Computed values

Q: What does vdW-DF3-opt2 give for I_Te in Te3Ti2 (R-3) (sublattice concentration 1/18) (remark: doubtful: it includes the strain energy of another functional's geometry)?
A: The substitution energy E_sub is -0.02 eV.

Q: What does SOGGA give for ordered Sn0.25Si0.25Ge0.5 (P-3m1)?
A: The density of states within about 0.2 eV of the Fermi energy is 0.054 states/eV per atom.